Simulation summary

monoclinic Ge6 S1 Se2 Te3 (space group C2), -0.5% isotropic strain within the (001) plane
functional: optB88-vdW
computed electronic band gap: 0.15 eV

Bi2SbTe3 (space group P-3m1), -2.4% biaxial strain in the (0001) plane
functional: r²SCAN+rVV10
computed electronic band gap: 0.00 eV

orthorhombic Ba1 Hf1 O6 Pb1 Zr1 (space group Pmmm)
functional: HSE06@PBE
computed electronic band gap: 4.79 eV

tetragonal Cd1 Ge2 Mg1 P4 (space group I-4), +1.2% isotropic strain within the (001) plane
functional: HSE06@PBE
computed electronic band gap: 2.00 eV

CdI2-type nickel dioxide, -1.5% isotropic strain within the (0001) plane
functional: r²SCAN+rVV10
computed electronic band gap: 1.37 eV

monoclinic O8 Sc1 Ta2 Y1 (space group P2), -1.6% isotropic strain within the (001) plane
functional: AM05
computed electronic band gap: 4.08 eV

ScIn2GaN4 (space group C2/m)
functional: DFT-LDA
computed electronic band gap: 0.83 eV

B6P (space group R-3m), -0.5% uniaxial strain along [0001]
functional: GGA-PBEsol
computed electronic band gap: 2.37 eV
experiment: unstrained B6P (R-3m): band gap = 3.3 eV (300 K, indirect)

hexagonal gallium nitride (GaN) (space group P63/mmc), at 1.5 GPa
functional: GW (G₀W₀@PBEsol)
computed electronic band gap: 2.44 eV
experiment: GaN (phase not stated) at ambient pressure: band gap = 3.4 eV (direct, approximate)

orthorhombic O4 Si1 Sn1 (space group Pmn21), +1% isotropic strain within the (001) plane
functional: HSE06@PBE
computed electronic band gap: 3.40 eV

rhombohedral Ga1 In1 S2 (space group R3m), lattice fixed to that of InGaSe2
functional: HSE06@PBE
computed electronic band gap: 1.02 eV

InAlS3 (space group Cm), -3% uniaxial strain along [010], other dimensions held
functional: GW (G₀W₀@PBE)
computed electronic band gap: 1.60 eV